First-principles data

Compound	Symmetry	Case	Functional	E_ads^RPA(CO) [eV]
(10-10) NbTa2N3 surface	P-62m, hexagonal	-	RPA, on RPBE's structures	-1.51
(0001) AlZn2Nb surface	P3m1, trigonal	-	RPA, on RPBE's structures	-0.80
nickel trialuminide (NiAl3)	Cmcm, orthorhombic	(130)-oriented surface, sites: 2	RPA, on RPBE's structures	-1.06
(100) ZnBeSi2As4 surface	I-4, tetragonal	sites: 1	RPA, on RPBE's structures	-0.37
(0001) AgPt3 surface	R-3m, rhombohedral	sites: 2	RPA, on RPBE's structures	0.06
(0001) ZnNi2Si3 surface	R3m, rhombohedral	sites: 2	RPA, on RPBE's structures	-0.79
(100) Al6PtPd2 surface	P1, triclinic	-	RPA, on RPBE's structures	-0.56
(0001) Mo3Ge2N2 surface	P-6m2, hexagonal	sites: 1	the study of adsorption in the RPA (on RPBE's orbitals and r²SCAN's structures)	0.39
ZnBeTe2	I-42d	(110) surface, sites: 1	RPA, on RPBE's structures	-0.39
(010) GaRh4NbMg4 surface	Cmmm, orthorhombic	sites: 2	RPA, on RPBE's structures	-0.27
(101) GaPt2Ge surface	Pmn2_1, orthorhombic	sites: 1	RPA, on RPBE's structures	-0.60
(001) ordered TiGe0.5Si1.5 surface	Pmmn, orthorhombic	-	RPA, on RPBE's structures	-0.63
(112) Pd2ThGe2 surface	I4/mmm, tetragonal	sites: 2	RPA, on RPBE's structures	-0.67
(011) orthorhombic nickel germanide surface	-	sites: 2	RPA, on RPBE's structures	-0.62
Rh5Pd3Sn2	R-3m	(0001) surface, sites: 2	RPA, on RPBE's structures	-0.99
(001) Zr6ZnN4 surface	Cmcm, orthorhombic	-	RPA, on RPBE's structures	-2.59
Ru3GaGe2	P-3m1	(11-20) surface	RPA, on RPBE's structures	-1.50
Ti3Ga2N2	P-3m1	(0001) surface, sites: 2	RPA, on RPBE's structures	0.03
(001) BiGaRh2 surface	P4/nmm, tetragonal	sites: 2	RPA, on RPBE's structures	-0.04
(001) HfScN2 surface	P4/nmm, tetragonal	sites: 1	RPA, on RPBE's structures	-0.48
(0001) Au7Ag4Pd surface	P3m1, trigonal	sites: 1	RPA, on RPBE's structures	-0.02
(20-1) Bi2Pd5 surface	C2/m, monoclinic	-	RPA, on RPBE's structures	-0.87
IrGaGe	F-43m	(111) surface, sites: 2	RPA, on RPBE's structures	-0.95
MgPt2Al2	I4/mmm	(001) surface, sites: 1	RPA, on RPBE's structures	-0.88